We ran ωB97M-V//ωB97X-D3(BJ) on the gas-phase ion-pair formation e⁻ + SiMe3(NiPr2) → SiMe2(NiPr2)⁺ + CH3⁻ + e⁻ (remark: not checked against measurements) and found that its thermochemical threshold energy at 0 K is 8.98 eV.

We ran PBE0-D3(BJ)//ωB97X-D3(BJ) on the gas-phase dissociative ionization e⁻ + TaF4(OSiMe3) → TaF3(OSiMe3) + F⁺ + 2 e⁻ (remark: not checked against measurements) and found that its thermochemical threshold energy at 0 K is 23.43 eV.

We ran r²SCAN-D4//ωB97X-D3(BJ) on the gas-phase dissociative electron attachment e⁻ + c-C4F6 → C4F5 (SMILES F[C]1C(F)=C(F)C1(F)F) + F⁻ (parent molecule: hexafluorocyclobutene) (remark: not checked against measurements) and found that its thermochemical threshold energy at 0 K is 1.48 eV.

When the gas-phase ion-pair formation e⁻ + SiH3O → SiH3⁺ + O⁻ + e⁻ (parent molecule: siloxy radical) is calculated with CCSD(T)//ωB97X-D3(BJ) (remark: not checked against measurements), the thermochemical threshold energy at 0 K is 11.21 eV.

When the gas-phase dissociative electron attachment e⁻ + SnH3(vinyl) → SnH2(vinyl) + H⁻ is calculated with B2GP-PLYP-D3(BJ)//ωB97X-D3(BJ) (remark: not checked against measurements), the thermochemical threshold energy at 0 K is 2.60 eV.

When the gas-phase dissociative electron attachment e⁻ + S(OMe)2 → S(OMe) + OCH3⁻ is calculated with CCSD(T)//ωB97X-D3(BJ) (remark: not checked against measurements), the thermochemical threshold energy at 0 K is 1.21 eV.

When the gas-phase dissociative electron attachment e⁻ + VI → V + I⁻ is calculated with r²SCAN-D4//ωB97X-D3(BJ) (remark: not checked against measurements; a ground state's spin is unsure), the thermochemical threshold energy at 0 K is 0.60 eV.

We ran ωB97M-V//ωB97X-D3(BJ) on the gas-phase dipolar dissociation e⁻ + Ag(PH3) → PH3⁺ + Ag⁻ + e⁻ (remark: not checked against measurements) and found that its thermochemical threshold energy at 0 K is 8.92 eV.

We ran r²SCAN-D4//ωB97X-D3(BJ) on the gas-phase dissociative electron attachment e⁻ + SiHEt → SiEt + H⁻ (remark: not checked against measurements) and found that its thermochemical threshold energy at 0 K is 2.44 eV.

We ran B2GP-PLYP-D3(BJ)//ωB97X-D3(BJ) on the gas-phase dissociative ionization e⁻ + MoF5(NCO) → MoF5 + NCO⁺ + 2 e⁻ (remark: not checked against measurements) and found that its thermochemical threshold energy at 0 K is 14.43 eV.

We ran B2GP-PLYP-D3(BJ)//ωB97X-D3(BJ) on the gas-phase ion-pair formation e⁻ + AlH2(iPr) → AlH2⁻ + iPr⁺ + e⁻ (remark: not checked against measurements) and found that its thermochemical threshold energy at 0 K is 9.37 eV.

When the gas-phase ion-pair formation e⁻ + CFBrI → CBrI⁺ + F⁻ + e⁻ is calculated with PBE0-D3(BJ)//ωB97X-D3(BJ) (remark: not checked against measurements), the thermochemical threshold energy at 0 K is 9.48 eV.

We ran B2GP-PLYP-D3(BJ)//ωB97X-D3(BJ) on the process e⁻ + SiCl3(NiPr2) → SiCl3 + NiPr2⁻ (dissociative attachment, gas phase) (remark: not checked against measurements) and found that its thermochemical threshold energy at 0 K is 3.39 eV.

When the gas-phase dissociative ionization e⁻ + Pt(CO)2(NCMe) → Pt(CO)(NCMe)⁺ + CO + 2 e⁻ (NCMe: acetonitrile) is calculated with r²SCAN-D4//ωB97X-D3(BJ) (remark: not checked against measurements), the thermochemical threshold energy at 0 K is 8.94 eV.

When the gas-phase dissociative ionization e⁻ + MoO(OH)2 → MoO(OH) + OH⁺ + 2 e⁻ is calculated with ωB97M-V//ωB97X-D3(BJ) (remark: not checked against measurements; a ground state's spin is unsure), the thermochemical threshold energy at 0 K is 17.37 eV.

When the gas-phase dissociative electron attachment e⁻ + CH2SH → CH2 + SH⁻ (parent molecule: sulfanylmethyl radical) is calculated with B2GP-PLYP-D3(BJ)//ωB97X-D3(BJ) (remark: not checked against measurements), the thermochemical threshold energy at 0 K is 1.58 eV.